## ZrTiRu2Rh2Al2 in P-4m2, temperature: 300, mass of: Zr, mass: 47.9
Boltzmann equation in r2SCAN, with Zr's mass set to 47.9 results
average phonon linewidth-to-frequency ratio at 300 K from the r2SCAN Boltzmann transport equation with the mass of one element modified: 0.40 %
coherence fraction κC/(κP + κC) at 300 K from r2SCAN BTE calculations with one element's mass modified: 1.00 %
four-phonon contribution to the total scattering rate of heat-carrying phonons at 300 K with one element's mass modified (BTE, r2SCAN): 3.0 %
Λ50 at 300 K (phonon BTE, r2SCAN, mass of one element changed): 42.2 nm

## Ca2ZnSiTe in P63/mmc, temperature: 300, mass of: Zn, mass: 24.3
Boltzmann equation in r2SCAN, with Zn's mass set to 24.3 results
average phonon linewidth-to-frequency ratio at 300 K from the r2SCAN Boltzmann transport equation with the mass of one element modified: 1.18 %
coherence fraction κC/(κP + κC) at 300 K from r2SCAN BTE calculations with one element's mass modified: 2.34 %
four-phonon contribution to the total scattering rate of heat-carrying phonons at 300 K with one element's mass modified (BTE, r2SCAN): 8.3 %
Λ50 at 300 K (phonon BTE, r2SCAN, mass of one element changed): 24.0 nm

## vanadium monoxide in P63/mmc, temperature: 300, mass of: O, mass: 79.0
Boltzmann equation in r2SCAN, with O's mass set to 79 results
average phonon linewidth-to-frequency ratio at 300 K from the r2SCAN Boltzmann transport equation with the mass of one element modified: 0.48 %
coherence fraction κC/(κP + κC) at 300 K from r2SCAN BTE calculations with one element's mass modified: 0.44 %
four-phonon contribution to the total scattering rate of heat-carrying phonons at 300 K with one element's mass modified (BTE, r2SCAN): 8.1 %
Λ50 at 300 K (phonon BTE, r2SCAN, mass of one element changed): 30.4 nm

## GaIrTeO6 in P42nm, temperature: 300, mass of: Ir, mass: 114.8
Boltzmann equation in r2SCAN, with Ir's mass set to 114.8 results
average phonon linewidth-to-frequency ratio at 300 K from the r2SCAN Boltzmann transport equation with the mass of one element modified: 0.91 %
coherence fraction κC/(κP + κC) at 300 K from r2SCAN BTE calculations with one element's mass modified: 1.75 %
four-phonon contribution to the total scattering rate of heat-carrying phonons at 300 K with one element's mass modified (BTE, r2SCAN): 7.6 %
Λ50 at 300 K (phonon BTE, r2SCAN, mass of one element changed): 61.6 nm

## Ba3Hf4Ta4O21 in P3c1, temperature: 300, mass of: Ba, mass: 23.0
Boltzmann equation in r2SCAN, with Ba's mass set to 23 results
average phonon linewidth-to-frequency ratio at 300 K from the r2SCAN Boltzmann transport equation with the mass of one element modified: 4.43 %
coherence fraction κC/(κP + κC) at 300 K from r2SCAN BTE calculations with one element's mass modified: 52.06 %
four-phonon contribution to the total scattering rate of heat-carrying phonons at 300 K with one element's mass modified (BTE, r2SCAN): 15.2 %
Λ50 at 300 K (phonon BTE, r2SCAN, mass of one element changed): 14.3 nm

## Li2NiSnO4 in P2/m, temperature: 300, grain: 20, mass of: Li, mass: 1.0
Boltzmann equation in r2SCAN, with Li's mass set to 1 results
average phonon linewidth-to-frequency ratio at 300 K from the r2SCAN Boltzmann transport equation with the mass of one element modified: 6.50 %
coherence fraction κC/(κP + κC) at 300 K from r2SCAN BTE calculations with one element's mass modified: 8.56 %
four-phonon contribution to the total scattering rate of heat-carrying phonons at 300 K with one element's mass modified (BTE, r2SCAN): 21.5 %
Λ50 at 300 K (phonon BTE, r2SCAN, mass of one element changed): 12.3 nm

## Ba2Pr3As4Br in R-3m, temperature: 300, mass of: Ba, mass: 173.0
Boltzmann equation in r2SCAN+rVV10, with Ba's mass set to 173 results
average phonon linewidth-to-frequency ratio at 300 K from the r2SCAN Boltzmann transport equation with the mass of one element modified: 0.82 %
coherence fraction κC/(κP + κC) at 300 K from r2SCAN BTE calculations with one element's mass modified: 2.78 %
four-phonon contribution to the total scattering rate of heat-carrying phonons at 300 K with one element's mass modified (BTE, r2SCAN): 15.8 %
Λ50 at 300 K (phonon BTE, r2SCAN, mass of one element changed): 22.4 nm

## AuAlTe2 in I-42d, temperature: 300, mass of: Au, mass: 107.9
Boltzmann equation in r2SCAN+rVV10, with Au's mass set to 107.9 results
average phonon linewidth-to-frequency ratio at 300 K from the r2SCAN Boltzmann transport equation with the mass of one element modified: 13.2 %

## LiAg2AuSi2P4 in C2, temperature: 300, mass of: Au, mass: 107.9
Boltzmann equation in r2SCAN, with Au's mass set to 107.9 results
average phonon linewidth-to-frequency ratio at 300 K from the r2SCAN Boltzmann transport equation with the mass of one element modified: 13.5 %

## ZnCoS2 in P-4m2, temperature: 300, mass of: Co, mass: 9.0
Boltzmann equation in r2SCAN+rVV10, with Co's mass set to 9 results
average phonon linewidth-to-frequency ratio at 300 K from the r2SCAN Boltzmann transport equation with the mass of one element modified: 0.64 %
coherence fraction κC/(κP + κC) at 300 K from r2SCAN BTE calculations with one element's mass modified: 0.17 %
four-phonon contribution to the total scattering rate of heat-carrying phonons at 300 K with one element's mass modified (BTE, r2SCAN): 11.4 %
Λ50 at 300 K (phonon BTE, r2SCAN, mass of one element changed): 174.7 nm

## AgAl(AsO4)F in Pnna, temperature: 300, mass of: Al, mass: 47.9
Boltzmann equation in r2SCAN+rVV10, with Al's mass set to 47.9 results
average phonon linewidth-to-frequency ratio at 300 K from the r2SCAN Boltzmann transport equation with the mass of one element modified: 4.96 %
coherence fraction κC/(κP + κC) at 300 K from r2SCAN BTE calculations with one element's mass modified: 53.51 %
four-phonon contribution to the total scattering rate of heat-carrying phonons at 300 K with one element's mass modified (BTE, r2SCAN): 16.9 %
Λ50 at 300 K (phonon BTE, r2SCAN, mass of one element changed): 1.5 nm